DFT results

Calculations on AuSbS2 (Pnma, no. 62) with BEEF-vdW yield an average volume per atom of 26.2 Å^3/atom.
Calculations on W2MgCaO8 (I-4, no. 82) with DFT-r2SCAN (remark: doubtful) yield a m_e* of 2.38 m₀.